At the LDA level, the (10-10) surface of Pd5Zn (P-62m) (4.1 Å film) (remark: doubtful: it includes the strain energy of another functional's geometry) shows a surface formation energy of 2.33 J m-2.